MgMnSbO6 (space group No. 163), temp. 300 K / r2SCAN+U (remark: metallic, and in good metals electrons carry most of the heat; the lattice part leaves out scattering by electrons, so may be too high) / κ_lat 5.4 W/mK / lattice thermal conductivity κ_pure of isotopically pure material 5.4 W/mK / polycrystalline lattice thermal conductivity (100 nm grain size) 3.8 W/mK / phononic thermal diffusivity 1.9 mm²/s / heat capacity at constant volume (C_v) 2.86 MJ/(m³ K) / heat-capacity-weighted anharmonic phonon linewidth as a percentage of frequency 2.1